DFT results

## amorphous Al2O3 with 7.2 F/nm², reaction Al* + 3 F* + 3 HI(g) → Al vacancy + AlI3(g) + 3 HF(g) at a top Al atom (originally bonded to 2 O and 2 F), 1.11 nm² cell
RPBE//r2SCAN+rVV10 results
remark: r2SCAN+rVV10 missed its lab check on which materials etch; one patch of a glass that a learned potential made; the surface is metastable, as it has a lower form
ΔE_rxn per atom removed (overall reaction): 2.58 eV